First-principles data

OH-terminated amorphous HfO₂ (6.7 OH nm⁻²), reaction OH* + imidazole → N2C3H3* + H2O, surface cell area 1.19 nm² by r²SCAN+rVV10 (remark: one patch of a glass that a learned potential made) => net Bader charge of the reacting O atom at the TS -1.29 e, net Bader charge of the reacting H atom at the TS 0.60 e
OH-terminated amorphous SiO₂ (4.1 OH nm⁻²), reaction O-[C3H9Si]* + AlCl3 → O-AlCl2* + [C3H9Si]Cl at a full inhibitor layer of (dimethylamino)trimethylsilane (bound by SiMe3(NMe2) + H* → SiC3H9* + C2H7N; 2.8 per nm²), surface cell area 1.45 nm² by r²SCAN+rVV10 (remark: one patch of a glass that a learned potential made; the slab has a lower form) => net Bader charge of the reacting O atom at the TS -1.66 e, net Bader charge of the reacting Si atom at the TS 2.82 e, net Bader charge of the reacting Al atom at the TS 2.50 e, net Bader charge of the reacting Cl atom at the TS -0.78 e
OH-terminated amorphous Al₂O₃ (7.2 OH nm⁻²), reaction O-H* + Ru(chd)(CO)3 → O-Ru(CO)3(chd·H)* (Ru(chd)(CO)3 = tricarbonyl(1,3-cyclohexadiene)ruthenium), surface cell area 1.11 nm² by r²SCAN+rVV10 (remark: one patch of a glass that a learned potential made; the slab has a lower form) => net Bader charge of the reacting O atom at the TS -1.64 e, net Bader charge of the reacting H atom at the TS 0.19 e, net Bader charge of the reacting Ru atom at the TS 0.94 e, net Bader charge of the reacting C atom at the TS -0.18 e